First-principles data

compound	space group	case	theory	result
CdI2-type HfSe2	-	Se 3d core level, reference: 2H-NbSe2, in space group 194	r²SCAN	binding energy from the valence band top 53.31 eV; binding energy shift 0.21 eV; initial state part of the shift -0.44 eV; screening part of the shift 0.64 eV
MgMnSi2O6	C2/c	-	r²SCAN+U	rms displacement along one axis at 0 K (Mg) 0.054 Å; rms displacement along one axis at 0 K (Mn) 0.043 Å; rms displacement along one axis at 0 K (Si) 0.041 Å; rms displacement along one axis at 0 K (O) 0.057 Å
Ba6Mg11F34	P-1	T = 600 K	r²SCAN	frequency below which heat is carried (50%) 40 cm-1; frequency below which heat is carried (90%) 246 cm-1
Bi2Te3	R3m	holes	HSE06+SOC	Seebeck coefficient at 300 K (doping 1e+18 per cm³) 459 μV/K; Seebeck coefficient at 300 K (doping 1e+19 per cm³) 335 μV/K; Seebeck coefficient at 300 K (doping 1e+20 per cm³) 150 μV/K; Seebeck coefficient at 300 K (doping 1e+21 per cm³) 66 μV/K
Y2CrO6	C2/c	-	r²SCAN	energy above hull 0.0 meV/atom; cohesive energy 6.20 eV/atom; density 4.90 g/cm³
Cr4OF11	P1	-	r²SCAN+U	nearest neighbours (Cr–O) 1.78 Å; nearest neighbours (Cr–F) 1.90 Å
SrTeO4	Pbcn	-	r²SCAN	nearest neighbours (Te–O) 1.85 Å; nearest neighbours (Sr–O) 2.50 Å
ordered ZnSe0.875S0.125	F-43m	-	r²SCAN	mean static permittivity 9.4; mean polar phonon 32 meV; mean phonon 20 meV